## amorphous InGaZnO4, O atom (bonded to 1 In and 3 Zn; 3.17 Å from the defect) at an O vacancy (charge +2; the missing O was bonded to 2 Ga and 1 Zn; nearest metals Ga at 2.3 Å, Zn at 2.4 Å, Ga at 2.4 Å, Ga at 3.1 Å and In at 3.5 Å)
DFT (r2SCAN) results
remark: such values missed their lab check; a learned potential made the glass; the sign means little, as η is near 1
electric quadrupole coupling constant C_Q of the O-17 nucleus: 2.70 MHz
EFG asymmetry parameter η: 0.93